hexagonal Ni<sub>5</sub>Si<sub>3</sub> [P6<sub>3</sub>/mcm, hexagonal]
functional: DFT (r2SCAN)
shear modulus of elasticity: 66 GPa
modulus of elasticity: 176 GPa
experiment: Ni5Si3 (phase not stated): Young's modulus = 176.58 GPa

rhombohedral W<sub>4</sub>InO<sub>4</sub> [R-3m, rhombohedral]
functional: DFT (r2SCAN)
formation energy: -1.30 eV per atom

tetragonal Mn<sub>2</sub>Be<sub>2</sub>Zn<sub>9</sub>As<sub>2</sub>Te<sub>10</sub> [P-4m2, tetragonal]
functional: r²SCAN+rVV10
bulk modulus: 56 GPa

triclinic BPTeSe<sub>3</sub> [P1, triclinic]
functional: r²SCAN+rVV10
calculated band-gap energy: 0.79 eV

Sc2ZrNbN5 [P-1], no spin
functional: DFT (r2SCAN)
calculated lowest direct bandgap: 1.48 eV

tetragonal PbCo [P4/nmm, tetragonal]
functional: DFT (r2SCAN)
remark: the magnetic order is undecided
magnetization M: 0.90 μB/atom

tetragonal CrTiGe [P4/nmm, tetragonal]
functional: DFT (r2SCAN)
formation energy: -0.46 eV per atom

trigonal Mn<sub>3</sub>Cr<sub>2</sub>H<sub>5</sub> (10-10) [P-3m1, trigonal]
functional: DFT (r2SCAN)
surface energy σ: 1.32 J m⁻²

rhombohedral GaZn<sub>3</sub>CuNi<sub>4</sub>Ta [R3m, rhombohedral]
functional: DFT (r2SCAN)
ρ: 9.99 g/cm^3
energy of cohesion: 4.02 eV per atom
Fermi-level density of states: 0.505 per eV per atom

orthorhombic ZrAlScSe<sub>5</sub> [Pnma, orthorhombic]
functional: r²SCAN+rVV10
V/N: 26.3 Å³/atom

tetragonal Cs<sub>2</sub>SbICl<sub>5</sub> [P4/mmm, tetragonal]
functional: HSEsol
V/N: 34.2 Å³/atom

monoclinic Pd<sub>5</sub>Ni<sub>2</sub>Te [C2/m, monoclinic], double counting: fixed, bands: pbesol, kelvin: 600
functional: PBEsol+DMFT at 600 K with a fixed double counting, paramagnetic
DMFT gap in the paramagnetic phase: 0.0 eV
DMFT mass renormalization: 2.70
Sommerfeld coefficient γ per formula unit from DMFT: 70.5 mJ/(mol K²)
maximum persistent local moment μ<sub>loc</sub> (one Cartesian component, paramagnetic DMFT): 0.73 Bohr magnetons
maximum DMFT instantaneous local moment √⟨m_z²⟩: 1.06 Bohr magnetons

tetragonal ZrCaO [P4/nmm, tetragonal]
functional: DFT (r2SCAN)
ρ: 4.79 g/cm^3
energy above the convex hull of competing phases: 45 meV per atom
energy of cohesion: 5.64 eV per atom
Fermi-level density of states: 0.58 per eV per atom

monoclinic SnCs<sub>2</sub>I<sub>4</sub>Cl<sub>2</sub> [C2/m, monoclinic]
functional: DFT (r2SCAN)
ρ: 4.20 g/cm^3
energy above the convex hull of competing phases: 18 meV per atom
energy of cohesion: 2.66 eV per atom

rhombohedral Cu<sub>2</sub>FeHf [R3m, rhombohedral]
functional: DFT (r2SCAN)
remark: the magnetic order is undecided
magnetization M: 0.43 μB/atom

orthorhombic WAg<sub>2</sub>CaS<sub>4</sub> [Pma2, orthorhombic]
functional: DFT (r2SCAN)
ρ: 4.83 g/cm^3
energy above the convex hull of competing phases: 104 meV per atom
energy of cohesion: 4.35 eV per atom

triclinic TiAg<sub>5</sub>S<sub>4</sub> [P-1, triclinic]
functional: r²SCAN+rVV10
ρ: 6.34 g/cm^3
energy above the convex hull of competing phases: 29 meV per atom
energy of cohesion: 3.80 eV per atom
Fermi-level density of states: 0.18 per eV per atom

BiRu2O7 [I212121]
functional: DFT (r2SCAN)
magnetization M: 0.00 μB/atom

monoclinic MoLa<sub>3</sub>O<sub>6</sub> [P2<sub>1</sub>/c, monoclinic]
functional: DFT (r2SCAN)
calculated band-gap energy: 1.69 eV

trigonal DyK<sub>3</sub>F<sub>6</sub> [P3m1, trigonal]
functional: hybrid DFT (HSE06)
remark: 4f levels left out
calculated band-gap energy: 6.91 eV

cubic MnTi<sub>6</sub>As [Pm-3, cubic]
functional: DFT (r2SCAN)
V/N: 16.0 Å³/atom

orthorhombic NbBaRbO<sub>4</sub> [P2<sub>1</sub>2<sub>1</sub>2<sub>1</sub>, orthorhombic]
functional: DFT (r2SCAN)
magnetization M: 0.00 μB/atom

tetragonal W<sub>7</sub>Ti (113) [P4/mmm, tetragonal]
functional: DFT (r2SCAN)
surface energy σ: 3.68 J m⁻²

Mn2FeRe2F15 [R3c]
functional: r²SCAN+U
V/N: 13.6 Å³/atom

monoclinic NbLaF<sub>7</sub> [P2<sub>1</sub>/c, monoclinic]
functional: r²SCAN+rVV10
formation energy: -3.81 eV per atom

monoclinic BiCuC<sub>2</sub>O<sub>6</sub> [P2<sub>1</sub>/c, monoclinic]
functional: r²SCAN+rVV10
V/N: 12.4 Å³/atom

cubic BiTa<sub>7</sub> [F4<sub>1</sub>32, cubic], spin-unpolarized
functional: DFT (r2SCAN)
ρ: 16.19 g/cm^3
energy of cohesion: 7.22 eV per atom
Fermi-level density of states: 0.835 per eV per atom

monoclinic Al<sub>2</sub>ZnSrS<sub>5</sub> [P2<sub>1</sub>/c, monoclinic]
functional: DFT (r2SCAN)
V/N: 23.0 Å³/atom

ZnGa2TiO6 [Cm], no spin
functional: DFT (r2SCAN)
V/N: 10.4 Å³/atom

orthorhombic NbIn<sub>3</sub>S<sub>6</sub> [Imm2, orthorhombic], compare: mixture
functional: BEEF-vdW
DFT formation energy E<sub>form</sub> (BEEF-vdW): -0.698 eV per atom
BEEF-vdW ensemble standard deviation of the formation energy: 0.088 eV per atom
ensemble spread of the energy of decomposition into competing phases: 18 meV per atom
proportion of ensemble members predicting it to be more stable than the competing-phase mixture: 29 %

trigonal GaMn<sub>3</sub>NbZr [P-3m1, trigonal]
functional: DFT (r2SCAN)
formation energy: -0.24 eV per atom

rhombohedral Ru<sub>3</sub>TiSr<sub>5</sub>BaSbO<sub>18</sub> [R3, rhombohedral]
functional: DFT (r2SCAN)
formation energy: -2.36 eV per atom